crystal; space group; system; functional; remark; result
CoIr7; Fm-3m; -; DFT-LDA; -; "density of states within about 0.2 eV of the Fermi energy 1.231 states/eV per atom; maximum local spin moment 0.000 μB"
Zr3Te2Se; R32; -; RPA@r2SCAN; -; E_form -1.18 eV/atom
ScInSe2; P6_3/mmc; at the lattice parameters of ScInS2; SCAN; -; density of states within about 0.2 eV of the Fermi energy 0.115 states/eV per atom
GaAl3P3Sb; R3m; -; optPBE-vdW; -; E_form -0.48 eV/atom
HfTaGe4; C2/m; -; SG4; -; E_form -0.39 eV/atom
KNa2BiBr6; R3; under biaxial strain of -0.8% in the (0001) plane; DFT (PBEsol); -; frequency of the lowest Γ-point optical mode (negative values denote imaginary frequencies) 38.97 cm⁻¹
SrSeF6; C2/m; -; PET-MAD-S 1.6 (machine-learned potential); doubtful: it relaxed to a cell whose proportions differ from the given one's by over 8%; average volume per atom 18.1 A^3/atom
TiSi2; P21/m; -; hybrid DFT (HSE06); -; "density of states within about 0.4 eV of the Fermi energy 0.216 states/eV per atom; highest Γ-point phonon frequency of the simulation cell 476.2 cm⁻¹"